DFT results

Task: estimate the DFT (r2SCAN) result for the $\mathrm{O_{N}}$ defect in CaCo$_{2}$Si$_{2}$N in I4/mmm (substituted fraction x = 1/5).
Answer: energy of substitution -2.2 eV

Task: estimate the SOGGA result for the $\mathrm{C_{N}}$ defect in a sheet of HfNAt (substituted fraction x = 1/8) (remark: doubtful: it includes the strain energy of another functional's geometry).
Answer: energy of substitution 3.8 eV

Q: What does r2SCAN+D3(BJ)-ATM give for the $\mathrm{P_{O}}$ defect (3-fold site) in orthorhombic CuGeO$_{3}$ (substituted fraction x = 1/24) (remark: not the ground state; doubtful: it includes the strain energy of another functional's geometry)?
A: The energy of substitution is 4.5 eV.

Task: estimate the DFT-PBEsol result for the $\mathrm{C_{O}}$ defect in Ba$_{2}$ScIrO$_{6}$ in Fm-3m (substituted fraction x = 1/18).
Answer: energy of substitution 5.2 eV

Task: estimate the SevenNet-0 (machine-learned potential) result for the $\mathrm{Fe_{Co}}$ defect (next to 8 Ga) in Co$_{3}$ZnGa$_{2}$ in P4/mmm (substituted fraction x = 1/12).
Answer: energy of substitution 0.4 eV

Q: What does optPBE-vdW give for the $\mathrm{Hf_{Ti}}$ defect in B19 TiAu in Pmma (substituted fraction x = 1/16) (remark: doubtful: it includes the strain energy of another functional's geometry)?
A: The energy of substitution is -0.1 eV.

Q: What does PET-MAD-S 1.6 (machine-learned potential) give for Ca substituting for La in La4AgGa in P4/mcc (1 in 16) (remark: doubtful: it relaxed to a cell whose proportions differ from the given one's by over 8%)?
A: The energy of substitution is 0.0 eV.

Q: What does hybrid DFT (HSE06) give for C substituting for N (next to 3 Al and 1 Sc) in ScGaAlN3 in P63mc (1 in 18) (remark: doubtful: it includes the strain energy of another functional's geometry)?
A: The energy of substitution is 4.0 eV.

Task: estimate the MACE-MPA-0 (machine-learned potential) result for Cl substituting for Br in a sheet of CaOBr (1 in 8).
Answer: energy of substitution -0.5 eV

Q: What does DFT-PBEsol give for the $\mathrm{Li_{Cu}}$ defect in RuCu$_{3}$Al$_{8}$ in Pm-3m (substituted fraction x = 1/6)?
A: The energy of substitution is 1.2 eV.

Task: estimate the PET-OMat-S+D3(BJ) (machine-learned potential) result for the $\mathrm{As_{Se}}$ defect in RbNa$_{2}$TaSe$_{4}$ in I-42m (substituted fraction x = 1/16).
Answer: energy of substitution 2.3 eV

Q: What does hybrid DFT (HSE06) give for the $\mathrm{Sr_{Ba}}$ defect in BaGa$_{4}$ in I4/mmm (substituted fraction x = 1/5)?
A: The energy of substitution is 0.2 eV.

Task: estimate the hybrid DFT (HSE06) result for the $\mathrm{F_{O}}$ defect (site 3 of 4) in CaZrTi$_{2}$O$_{7}$ in C2 (substituted fraction x = 1/21).
Answer: energy of substitution 0.3 eV

Q: What does DFT (LDA) give for In substituting for Ge in Mg3ZnGe2O8 in R-3m (1 in 4) (remark: doubtful: it includes the strain energy of another functional's geometry)?
A: The energy of substitution is 2.6 eV.

Task: estimate the SevenNet-l3i5 (machine-learned potential) result for Sr substituting for La in LaSbO4 in C2/c (1 in 8).
Answer: energy of substitution 3.0 eV

Task: estimate the DFT (r2SCAN) result for the $\mathrm{B_{C}}$ defect (site 1 of 2) in ZrTi$_{5}$C$_{6}$ in C2/m (substituted fraction x = 1/18).
Answer: energy of substitution 1.3 eV

Q: What does DFT-PBEsol give for the $\mathrm{Al_{Zn}}$ defect in TaNi$_{6}$Zn in P-6m2 (substituted fraction x = 1/6)?
A: The energy of substitution is -1.3 eV.

Q: What does r2SCAN+rVV10 give for the $\mathrm{Lu_{Hf}}$ defect (site 1 of 2) in HfSnS$_{4}$ in P3m1 (substituted fraction x = 1/6) (remark: doubtful)?
A: The energy of substitution is 0.6 eV.

Q: What does DFT (LDA) give for P substituting for S (next to 1 Zn) in Zn2In2S5 in R3m (1 in 20) (remark: doubtful: it includes the strain energy of another functional's geometry)?
A: The energy of substitution is 2.2 eV.

Q: What does DFT (r2SCAN) give for the $\mathrm{Al_{Ga}}$ defect in LaPd$_{2}$Ga in R-3m (substituted fraction x = 1/8)?
A: The energy of substitution is -0.2 eV.

Task: estimate the DFT-PBEsol result for the $\mathrm{Au_{Pd}}$ defect in Pd$_{2}$Cu$_{3}$ in C2/m (substituted fraction x = 1/12).
Answer: energy of substitution 0.1 eV

Q: What does DFT (LDA) give for the $\mathrm{Pb_{Ti}}$ defect in Ti$_{2}$C in I4$_{1}$/amd (substituted fraction x = 1/16) (remark: doubtful: it includes the strain energy of another functional's geometry)?
A: The energy of substitution is 3.4 eV.

Task: estimate the r2SCAN+D3(BJ) result for the $\mathrm{Al_{Si}}$ defect (site 2 of 2) in LuSi$_{2}$NbO$_{8}$ in I-4 (substituted fraction x = 1/8).
Answer: energy of substitution 2.1 eV

Q: What does hybrid DFT (HSE06) give for the $\mathrm{Ga_{Si}}$ defect in modified spinel Mg$_{2}$SiO$_{4}$ (substituted fraction x = 1/4)?
A: The energy of substitution is 5.3 eV.